Relaxed structures from a DFT study of Hf(HN(CH3)2)(N(CH3)2)(NH2)Cp adsorbed on Hf/N-terminated HfN(100)

They can include metastable forms and reference structures, such as a clean host or a free molecule. Learned potentials proposed many of the starting structures, and made any amorphous part.

A slab (C9H20Hf61N63), relaxed in rev-vdW-DF2 with the first 60 atoms held:
153
Lattice="13.205 0 0 -6.2141 11.6514 0 0 0 27.5" pbc="T T F"
N 0.01 0 6
Hf 8.166 0.388 6
N 3.117 0.777 6
Hf 11.273 1.165 6
N 6.224 1.554 6
Hf 1.175 1.942 6
N 9.331 2.33 6
Hf 4.282 2.719 6
N -0.767 3.107 6
Hf 7.389 3.495 6
N 2.34 3.884 6
Hf 10.496 4.272 6
N 5.447 4.661 6
Hf 0.398 5.049 6
N 8.554 5.437 6
Hf 3.505 5.826 6
N -1.544 6.214 6
Hf 6.613 6.603 6
N 1.563 6.991 6
Hf -3.485 7.379 6
N 4.671 7.768 6
Hf -0.378 8.156 6
N 7.778 8.544 6
Hf 2.729 8.933 6
N -2.32 9.321 6
Hf 5.836 9.71 6
N 0.787 10.098 6
Hf -4.262 10.486 6
N 3.894 10.875 6
Hf -1.155 11.263 6
Hf 0.01 0 8.265
N 8.166 0.388 8.265
Hf 3.117 0.777 8.265
N 11.273 1.165 8.265
Hf 6.224 1.554 8.265
N 1.175 1.942 8.265
Hf 9.331 2.33 8.265
N 4.282 2.719 8.265
Hf -0.767 3.107 8.265
N 7.389 3.495 8.265
Hf 2.34 3.884 8.265
N 10.496 4.272 8.265
Hf 5.447 4.661 8.265
N 0.398 5.049 8.265
Hf 8.554 5.437 8.265
N 3.505 5.826 8.265
Hf -1.544 6.214 8.265
N 6.613 6.603 8.265
Hf 1.563 6.991 8.265
N -3.485 7.379 8.265
Hf 4.671 7.768 8.265
N -0.378 8.156 8.265
Hf 7.778 8.544 8.265
N 2.729 8.933 8.265
Hf -2.32 9.321 8.265
N 5.836 9.71 8.265
Hf 0.787 10.098 8.265
N -4.262 10.486 8.265
Hf 3.894 10.875 8.265
N -1.155 11.263 8.265
Hf 8.165 0.387 10.528
Hf 11.286 1.159 10.524
Hf 1.179 1.912 10.545
Hf 4.272 2.704 10.523
Hf 7.387 3.491 10.528
Hf 10.493 4.269 10.523
Hf 0.403 5.048 10.523
Hf 3.507 5.827 10.525
Hf 6.622 6.616 10.532
Hf -3.491 7.4 10.511
Hf -0.388 8.163 10.533
Hf 2.729 8.928 10.528
Hf 5.858 9.713 10.529
Hf -1.174 11.255 10.53
N 3.12 0.77 10.563
N 6.216 1.546 10.557
N 9.335 2.324 10.568
N -0.762 3.103 10.567
N 2.339 3.877 10.556
N 5.446 4.659 10.57
N 8.558 5.444 10.561
N -1.55 6.217 10.565
N 1.561 6.991 10.564
N 4.679 7.773 10.583
N 7.784 8.554 10.609
N -2.327 9.326 10.608
N 0.78 10.099 10.569
Hf -4.263 10.493 10.607
N 3.901 10.87 10.567
N -6.209 11.645 10.557
Hf 6.24 1.554 12.707
Hf 9.329 2.325 12.72
Hf -0.775 3.122 12.715
Hf 2.336 3.894 12.703
Hf 5.454 4.662 12.712
Hf 8.559 5.402 12.706
Hf -1.534 6.189 12.705
Hf 1.562 6.986 12.717
N -3.473 7.35 12.73
Hf 4.657 7.762 12.73
Hf 0.803 10.092 12.715
Hf 3.876 10.872 12.712
Hf -0.019 0.035 12.832
Hf 3.128 0.804 12.841
N 11.254 1.171 12.823
N 1.169 1.976 12.836
N 4.295 2.731 12.807
N 5.826 9.695 12.798
N -1.14 11.256 12.802
N 8.163 0.381 12.862
N 7.387 3.491 12.861
N 10.494 4.266 12.855
N 0.4 5.047 12.857
N 3.511 5.826 12.855
N 6.614 6.593 12.851
N -0.372 8.141 12.856
Hf 7.78 8.515 12.862
N 2.73 8.927 12.857
Hf -2.296 9.302 12.857
N -4.263 10.506 12.927
H 8.441 7.352 14.845
H -2.275 8.022 14.873
N 6.82 11.304 15.04
N 3.294 0.849 15.148
H 6.099 10.577 15.148
H 5.313 1.557 15.236
H 3.325 2.983 15.168
H 1.701 2.251 15.336
C 8.707 8.348 15.259
C -3.014 8.74 15.285
Hf -4.286 10.634 15.272
H -1.101 11.423 15.317
H 12.712 0.457 15.59
C 4.672 0.726 15.631
C 2.76 2.135 15.62
C 8.199 8.688 16.597
C -2.772 9.279 16.637
H 4.743 0.801 16.734
H 2.865 2.272 16.714
H 7.174 8.523 16.927
H -1.802 9.598 17.016
H 1.097 1.135 17.074
C -3.947 9.144 17.396
N 1.305 0.241 17.535
H 6.256 11.299 17.497
H 3.298 0.746 18.068
C 7.059 11.466 18.222
H -4.044 9.442 18.438
C 2.341 0.524 18.548
H 7.245 10.521 18.748
H -0.263 0.564 18.964
H 2.055 1.368 19.203
H -3.735 11.291 19.181

A slab (C9H20Hf61N63), relaxed in rev-vdW-DF2 with the first 60 atoms held:
153
Lattice="13.205 0 0 -6.2141 11.6514 0 0 0 27.5" pbc="T T F"
N 0.01 0 6
Hf 8.166 0.388 6
N 3.117 0.777 6
Hf 11.273 1.165 6
N 6.224 1.554 6
Hf 1.175 1.942 6
N 9.331 2.33 6
Hf 4.282 2.719 6
N -0.767 3.107 6
Hf 7.389 3.495 6
N 2.34 3.884 6
Hf 10.496 4.272 6
N 5.447 4.661 6
Hf 0.398 5.049 6
N 8.554 5.437 6
Hf 3.505 5.826 6
N -1.544 6.214 6
Hf 6.613 6.603 6
N 1.563 6.991 6
Hf -3.485 7.379 6
N 4.671 7.768 6
Hf -0.378 8.156 6
N 7.778 8.544 6
Hf 2.729 8.933 6
N -2.32 9.321 6
Hf 5.836 9.71 6
N 0.787 10.098 6
Hf -4.262 10.486 6
N 3.894 10.875 6
Hf -1.155 11.263 6
Hf 0.01 0 8.265
N 8.166 0.388 8.265
Hf 3.117 0.777 8.265
N 11.273 1.165 8.265
Hf 6.224 1.554 8.265
N 1.175 1.942 8.265
Hf 9.331 2.33 8.265
N 4.282 2.719 8.265
Hf -0.767 3.107 8.265
N 7.389 3.495 8.265
Hf 2.34 3.884 8.265
N 10.496 4.272 8.265
Hf 5.447 4.661 8.265
N 0.398 5.049 8.265
Hf 8.554 5.437 8.265
N 3.505 5.826 8.265
Hf -1.544 6.214 8.265
N 6.613 6.603 8.265
Hf 1.563 6.991 8.265
N -3.485 7.379 8.265
Hf 4.671 7.768 8.265
N -0.378 8.156 8.265
Hf 7.778 8.544 8.265
N 2.729 8.933 8.265
Hf -2.32 9.321 8.265
N 5.836 9.71 8.265
Hf 0.787 10.098 8.265
N -4.262 10.486 8.265
Hf 3.894 10.875 8.265
N -1.155 11.263 8.265
Hf 8.164 0.408 10.533
Hf 11.253 1.175 10.531
Hf 1.173 1.939 10.524
Hf 4.301 2.731 10.539
Hf 10.481 4.261 10.527
Hf 0.397 5.052 10.524
Hf 3.518 5.814 10.531
Hf 6.607 6.585 10.525
Hf -3.488 7.377 10.526
Hf -0.379 8.153 10.525
Hf 2.727 8.928 10.524
Hf 5.839 9.711 10.524
Hf -4.263 10.484 10.524
Hf -1.15 11.271 10.529
N 0.001 0.004 10.566
N 3.119 0.781 10.559
N 6.228 1.558 10.584
N 9.331 2.331 10.578
N -0.771 3.106 10.56
N 2.344 3.881 10.573
N 5.448 4.665 10.571
N 8.546 5.425 10.583
N -1.55 6.207 10.561
N 1.569 6.985 10.57
N 4.673 7.764 10.569
N 7.773 8.536 10.569
N -2.318 9.325 10.571
N 0.79 10.102 10.566
N 3.889 10.876 10.561
Hf 7.384 3.485 10.654
Hf 3.089 0.773 12.705
Hf -0.759 3.111 12.707
Hf 2.323 3.882 12.718
Hf 8.579 5.47 12.745
Hf -1.521 6.224 12.708
Hf 1.563 6.988 12.723
Hf 4.664 7.781 12.715
Hf 7.774 8.568 12.718
Hf -2.328 9.315 12.719
Hf 0.794 10.066 12.71
Hf 3.898 10.866 12.704
Hf -6.204 11.649 12.713
N 8.175 0.349 12.818
N 11.286 1.16 12.822
Hf 6.205 1.515 12.806
N 4.245 2.706 12.827
N 10.514 4.279 12.802
N 3.496 5.835 12.836
N 6.622 6.629 12.793
N -1.17 11.238 12.815
N 1.169 1.941 12.854
Hf 9.338 2.326 12.883
N 7.388 3.508 12.926
Hf 5.425 4.659 12.868
N 0.397 5.05 12.859
N -3.487 7.381 12.854
N -0.38 8.154 12.857
N 2.729 8.928 12.855
N 5.834 9.715 12.852
N -4.265 10.487 12.856
H 5.504 0.487 14.801
N 5.825 5.014 15.075
H 6.162 5.984 15.085
H 9.134 0.314 15.234
N 9.499 2.414 15.187
Hf 7.266 3.289 15.222
H 9.499 6.056 15.25
H 10.535 4.272 15.322
H 10.844 0.788 15.437
H 4.19 2.769 15.45
H 11.586 2.839 15.358
C 5.849 1.267 15.498
C 9.8 1.061 15.69
C 10.596 3.24 15.688
H 5.013 4.984 15.697
H 7.969 6.835 15.741
C 5.074 2.38 15.954
C 8.833 6.256 16.102
H 7.606 0.259 16.423
C 6.893 1.072 16.448
N 8.365 4.992 16.712
H 9.703 0.992 16.794
H 10.655 3.23 16.803
H 9.385 6.884 16.828
H 9.202 4.477 17.003
C 5.671 2.881 17.135
C 6.802 2.068 17.442
H 5.314 3.731 17.71
H 6.656 5.788 17.665
C 7.615 5.331 17.943
H 7.462 2.164 18.302
H 7.424 4.43 18.535
H 8.18 6.051 18.559

A slab (C9H20Hf61N63), relaxed in rev-vdW-DF2 with the first 60 atoms held:
153
Lattice="13.205 0 0 -6.2141 11.6514 0 0 0 27.5" pbc="T T F"
N 0.01 0 6
Hf 8.166 0.388 6
N 3.117 0.777 6
Hf 11.273 1.165 6
N 6.224 1.554 6
Hf 1.175 1.942 6
N 9.331 2.33 6
Hf 4.282 2.719 6
N -0.767 3.107 6
Hf 7.389 3.495 6
N 2.34 3.884 6
Hf 10.496 4.272 6
N 5.447 4.661 6
Hf 0.398 5.049 6
N 8.554 5.437 6
Hf 3.505 5.826 6
N -1.544 6.214 6
Hf 6.613 6.603 6
N 1.563 6.991 6
Hf -3.485 7.379 6
N 4.671 7.768 6
Hf -0.378 8.156 6
N 7.778 8.544 6
Hf 2.729 8.933 6
N -2.32 9.321 6
Hf 5.836 9.71 6
N 0.787 10.098 6
Hf -4.262 10.486 6
N 3.894 10.875 6
Hf -1.155 11.263 6
Hf 0.01 0 8.265
N 8.166 0.388 8.265
Hf 3.117 0.777 8.265
N 11.273 1.165 8.265
Hf 6.224 1.554 8.265
N 1.175 1.942 8.265
Hf 9.331 2.33 8.265
N 4.282 2.719 8.265
Hf -0.767 3.107 8.265
N 7.389 3.495 8.265
Hf 2.34 3.884 8.265
N 10.496 4.272 8.265
Hf 5.447 4.661 8.265
N 0.398 5.049 8.265
Hf 8.554 5.437 8.265
N 3.505 5.826 8.265
Hf -1.544 6.214 8.265
N 6.613 6.603 8.265
Hf 1.563 6.991 8.265
N -3.485 7.379 8.265
Hf 4.671 7.768 8.265
N -0.378 8.156 8.265
Hf 7.778 8.544 8.265
N 2.729 8.933 8.265
Hf -2.32 9.321 8.265
N 5.836 9.71 8.265
Hf 0.787 10.098 8.265
N -4.262 10.486 8.265
Hf 3.894 10.875 8.265
N -1.155 11.263 8.265
Hf 8.171 0.389 10.526
Hf 11.272 1.163 10.523
Hf 1.18 1.951 10.532
Hf 4.285 2.74 10.534
Hf 7.373 3.502 10.53
Hf 10.495 4.268 10.525
Hf 0.418 5.059 10.538
Hf 6.591 6.592 10.525
Hf -3.489 7.384 10.524
Hf -0.36 8.144 10.529
Hf 2.732 8.912 10.521
Hf 5.83 9.698 10.528
Hf -4.264 10.483 10.522
Hf -1.157 11.261 10.524
N 0.011 0.001 10.567
N 3.119 0.78 10.553
N 6.221 1.556 10.573
N 9.325 2.332 10.572
N -0.764 3.112 10.565
N 2.344 3.892 10.577
N 5.451 4.663 10.57
N 8.549 5.439 10.568
N -1.54 6.212 10.565
N 1.566 6.994 10.578
N 4.663 7.755 10.603
N 7.77 8.535 10.577
N -2.313 9.315 10.566
N 0.791 10.094 10.556
N 3.892 10.866 10.568
Hf 3.502 5.826 10.663
Hf 3.128 0.749 12.698
Hf 6.228 1.538 12.717
Hf 9.332 2.328 12.723
Hf -0.788 3.1 12.712
Hf 8.566 5.436 12.709
Hf -1.556 6.211 12.707
Hf 7.793 8.554 12.729
Hf -2.323 9.321 12.713
Hf 0.787 10.109 12.704
Hf 3.899 10.896 12.718
Hf -6.202 11.644 12.717
N 1.162 1.924 12.828
N 4.294 2.686 12.824
N 7.402 3.49 12.833
Hf 2.32 3.845 12.782
N 0.365 5.042 12.832
N 6.635 6.618 12.791
Hf 4.689 7.816 12.809
N -0.394 8.168 12.816
N 2.724 8.959 12.763
N 8.17 0.387 12.861
N 11.275 1.164 12.856
N 10.492 4.27 12.853
Hf 5.457 4.639 12.87
N 3.5 5.822 12.937
Hf 1.551 7.009 12.886
N -3.482 7.379 12.855
N 5.843 9.718 12.854
N -4.261 10.483 12.854
N -1.155 11.257 12.857
H 2.329 2.576 14.747
N 5.561 5.139 15.07
H 6.243 5.903 15.064
Hf 3.402 5.767 15.209
N 1.58 7.357 15.185
H 2.754 9.134 15.185
H 0.987 9.416 15.164
H -0.12 6.07 15.363
C 2.538 3.391 15.454
H -0.48 7.807 15.464
H 0.532 4.337 15.646
C 1.797 8.749 15.569
H 5.913 4.438 15.727
C 0.255 7.028 15.746
C 1.547 4.246 16.021
H 6.254 7.705 16.034
H 4.595 2.876 16.133
H 4.046 8.241 16.226
C 3.682 3.444 16.296
H 1.738 8.903 16.666
N 4.307 7.434 16.809
H 0.263 6.978 16.854
C 5.768 7.533 17.006
C 2.093 4.844 17.184
C 3.417 4.339 17.351
H 6.152 6.602 17.445
H 6.018 8.376 17.674
H 1.575 5.523 17.853
H 2.545 7.518 17.988
C 3.631 7.57 18.116
H 4.109 4.591 18.152
H 3.893 8.526 18.601
H 3.947 6.752 18.776

A slab (C9H20Hf61N63), relaxed in rev-vdW-DF2 with the first 60 atoms held:
153
Lattice="13.205 0 0 -6.2141 11.6514 0 0 0 27.5" pbc="T T F"
N 0.01 0 6
Hf 8.166 0.388 6
N 3.117 0.777 6
Hf 11.273 1.165 6
N 6.224 1.554 6
Hf 1.175 1.942 6
N 9.331 2.33 6
Hf 4.282 2.719 6
N -0.767 3.107 6
Hf 7.389 3.495 6
N 2.34 3.884 6
Hf 10.496 4.272 6
N 5.447 4.661 6
Hf 0.398 5.049 6
N 8.554 5.437 6
Hf 3.505 5.826 6
N -1.544 6.214 6
Hf 6.613 6.603 6
N 1.563 6.991 6
Hf -3.485 7.379 6
N 4.671 7.768 6
Hf -0.378 8.156 6
N 7.778 8.544 6
Hf 2.729 8.933 6
N -2.32 9.321 6
Hf 5.836 9.71 6
N 0.787 10.098 6
Hf -4.262 10.486 6
N 3.894 10.875 6
Hf -1.155 11.263 6
Hf 0.01 0 8.265
N 8.166 0.388 8.265
Hf 3.117 0.777 8.265
N 11.273 1.165 8.265
Hf 6.224 1.554 8.265
N 1.175 1.942 8.265
Hf 9.331 2.33 8.265
N 4.282 2.719 8.265
Hf -0.767 3.107 8.265
N 7.389 3.495 8.265
Hf 2.34 3.884 8.265
N 10.496 4.272 8.265
Hf 5.447 4.661 8.265
N 0.398 5.049 8.265
Hf 8.554 5.437 8.265
N 3.505 5.826 8.265
Hf -1.544 6.214 8.265
N 6.613 6.603 8.265
Hf 1.563 6.991 8.265
N -3.485 7.379 8.265
Hf 4.671 7.768 8.265
N -0.378 8.156 8.265
Hf 7.778 8.544 8.265
N 2.729 8.933 8.265
Hf -2.32 9.321 8.265
N 5.836 9.71 8.265
Hf 0.787 10.098 8.265
N -4.262 10.486 8.265
Hf 3.894 10.875 8.265
N -1.155 11.263 8.265
Hf 8.157 0.369 10.528
Hf 11.271 1.166 10.524
Hf 1.185 1.928 10.531
Hf 4.277 2.701 10.537
Hf 7.391 3.492 10.53
Hf 10.501 4.276 10.525
Hf 0.395 5.058 10.522
Hf 3.502 5.825 10.526
Hf 6.611 6.596 10.522
Hf -3.467 7.386 10.527
Hf 2.714 8.927 10.525
Hf 5.836 9.708 10.525
Hf -4.241 10.487 10.535
Hf -1.165 11.243 10.54
N 3.122 0.766 10.57
N 6.221 1.54 10.567
N 9.326 2.326 10.57
N -0.758 3.104 10.575
N 2.336 3.878 10.558
N 5.446 4.651 10.563
N 8.559 5.443 10.576
N -1.539 6.225 10.598
N 1.555 6.998 10.59
N 4.667 7.767 10.568
Hf -0.379 8.169 10.632
N 7.785 8.543 10.57
N -2.329 9.323 10.567
N 0.787 10.103 10.564
N 3.89 10.869 10.556
N -6.199 11.646 10.562
Hf 6.231 1.563 12.709
Hf 9.337 2.329 12.717
Hf -0.768 3.087 12.722
Hf 2.35 3.879 12.698
Hf 5.448 4.658 12.716
Hf 8.54 5.426 12.725
Hf 4.686 7.761 12.715
Hf 7.761 8.536 12.712
Hf 3.907 10.874 12.705
Hf 6.983 11.64 12.704
N 8.178 0.395 12.828
Hf 3.116 0.778 12.803
N 1.167 1.935 12.835
N 0.411 5.001 12.796
Hf -1.546 6.167 12.799
Hf 1.604 6.949 12.791
N -3.516 7.362 12.805
N -0.376 8.168 12.832
N 2.769 8.935 12.786
N -4.282 10.483 12.822
N -1.154 11.267 12.833
N 11.268 1.159 12.855
N 4.289 2.715 12.854
N 7.393 3.486 12.859
N 10.499 4.262 12.869
N 3.515 5.814 12.873
N 6.615 6.593 12.854
Hf -2.335 9.308 12.874
N 5.833 9.701 12.861
Hf 0.808 10.089 12.872
H 1.898 1.764 14.898
Hf -0.289 8.02 15.071
N -2.241 9.105 15.088
N 0.815 10.026 15.15
N 2.665 1.163 15.246
H -0.842 11.339 15.296
H 3.964 2.819 15.423
H 2.702 9.077 15.365
H 0.943 5.109 15.508
H -2.997 8.515 15.452
H 2.737 10.865 15.546
H -4.768 11.093 15.465
H 6.94 0.428 15.703
H -2.227 9.944 15.674
C 2.151 9.941 15.761
C 0.12 11.15 15.789
H -1.702 5.294 16.02
C 2.03 0.133 16.091
C 3.562 2.013 16.053
C 0.468 5.874 16.119
H 4.403 1.411 16.426
C -0.934 5.984 16.365
H -3.408 11.206 16.613
C 1.124 6.909 16.833
H 2.197 7.09 16.841
H 1.376 0.584 16.858
H 3.036 2.452 16.92
H 2.09 9.853 16.864
H -0.046 10.974 16.874
C -1.13 7.098 17.232
C 0.139 7.67 17.52
H -2.085 7.442 17.622
H 0.323 8.528 18.165

A slab (C9H20Hf61N63), relaxed in rev-vdW-DF2 with the first 60 atoms held:
153
Lattice="13.205 0 0 -6.2141 11.6514 0 0 0 27.5" pbc="T T F"
N 0.01 0 6
Hf 8.166 0.388 6
N 3.117 0.777 6
Hf 11.273 1.165 6
N 6.224 1.554 6
Hf 1.175 1.942 6
N 9.331 2.33 6
Hf 4.282 2.719 6
N -0.767 3.107 6
Hf 7.389 3.495 6
N 2.34 3.884 6
Hf 10.496 4.272 6
N 5.447 4.661 6
Hf 0.398 5.049 6
N 8.554 5.437 6
Hf 3.505 5.826 6
N -1.544 6.214 6
Hf 6.613 6.603 6
N 1.563 6.991 6
Hf -3.485 7.379 6
N 4.671 7.768 6
Hf -0.378 8.156 6
N 7.778 8.544 6
Hf 2.729 8.933 6
N -2.32 9.321 6
Hf 5.836 9.71 6
N 0.787 10.098 6
Hf -4.262 10.486 6
N 3.894 10.875 6
Hf -1.155 11.263 6
Hf 0.01 0 8.265
N 8.166 0.388 8.265
Hf 3.117 0.777 8.265
N 11.273 1.165 8.265
Hf 6.224 1.554 8.265
N 1.175 1.942 8.265
Hf 9.331 2.33 8.265
N 4.282 2.719 8.265
Hf -0.767 3.107 8.265
N 7.389 3.495 8.265
Hf 2.34 3.884 8.265
N 10.496 4.272 8.265
Hf 5.447 4.661 8.265
N 0.398 5.049 8.265
Hf 8.554 5.437 8.265
N 3.505 5.826 8.265
Hf -1.544 6.214 8.265
N 6.613 6.603 8.265
Hf 1.563 6.991 8.265
N -3.485 7.379 8.265
Hf 4.671 7.768 8.265
N -0.378 8.156 8.265
Hf 7.778 8.544 8.265
N 2.729 8.933 8.265
Hf -2.32 9.321 8.265
N 5.836 9.71 8.265
Hf 0.787 10.098 8.265
N -4.262 10.486 8.265
Hf 3.894 10.875 8.265
N -1.155 11.263 8.265
Hf 8.159 0.384 10.513
Hf 11.303 1.171 10.521
Hf 1.173 1.959 10.477
Hf 4.255 2.711 10.522
Hf 7.388 3.497 10.52
Hf 10.527 4.271 10.54
Hf 3.483 5.811 10.537
N -1.544 6.205 10.545
Hf 6.615 6.607 10.519
N 1.569 6.978 10.544
Hf -3.461 7.359 10.54
Hf -0.368 8.122 10.536
Hf 2.718 8.907 10.537
Hf 5.846 9.73 10.525
Hf -4.275 10.524 10.524
Hf -1.173 11.275 10.53
N 0.009 0.013 10.628
N 3.116 0.785 10.632
N 6.215 1.554 10.573
N 9.341 2.329 10.576
N -0.769 3.112 10.616
N 2.343 3.887 10.619
N 5.435 4.658 10.581
N 8.565 5.428 10.557
N 4.674 7.767 10.568
N 7.792 8.554 10.576
N -2.322 9.321 10.578
N 0.773 10.092 10.567
N 3.892 10.875 10.58
Hf 0.397 5.048 10.652
N 1.162 2.007 12.563
Hf 6.226 1.544 12.715
Hf 9.295 2.326 12.708
Hf 5.485 4.681 12.718
Hf 8.544 5.435 12.704
Hf 4.68 7.77 12.71
Hf 7.772 8.526 12.715
Hf -2.312 9.324 12.709
Hf 0.791 10.102 12.708
N -4.244 10.418 12.747
Hf 3.887 10.86 12.719
N 8.162 0.381 12.844
N 11.191 1.133 12.758
N 4.362 2.732 12.756
N 10.482 4.236 12.814
N 3.526 5.799 12.816
Hf -1.582 6.224 12.835
Hf 1.585 7.035 12.819
N -3.512 7.393 12.842
N -0.387 8.185 12.83
N 2.751 8.945 12.846
N 5.856 9.734 12.849
Hf 0.08 0.06 12.922
Hf 3.023 0.801 12.931
N 7.387 3.489 12.862
N 0.409 5.024 12.862
N 6.611 6.612 12.863
N -1.182 11.275 12.861
Hf -0.77 2.976 12.962
Hf 2.403 3.767 12.99
C 1.453 0.827 14.867
C 0.065 1.392 14.897
C 2.41 1.984 14.906
Hf 0.31 5.135 14.981
N 1.726 6.812 15.094
C 0.129 2.87 15.249
N -1.652 6.19 15.205
C 1.656 3.257 15.296
H 2.712 6.628 15.316
H 10.389 4.429 15.416
H 9.439 5.953 15.439
H -0.774 8.116 15.399
H 12.512 0.832 15.473
H 3.336 1.837 15.489
H -2.559 8.101 15.507
H -4.548 11.614 15.518
H 1.47 7.681 15.578
C -2.807 5.476 15.754
C -1.634 7.54 15.772
H -0.413 3.042 16.2
H 2.007 3.588 16.295
H -2.812 5.495 16.865
H -1.602 7.529 16.888
N 0.334 5.346 17.53
H -0.253 6.187 17.588
H 2.073 6.551 17.636
H -1.338 4.103 17.935
H 2.324 4.831 18.019
C 1.638 5.682 18.141
H 0.256 3.366 18.251
C -0.33 4.293 18.325
H 1.537 5.896 19.219
H -0.406 4.575 19.39
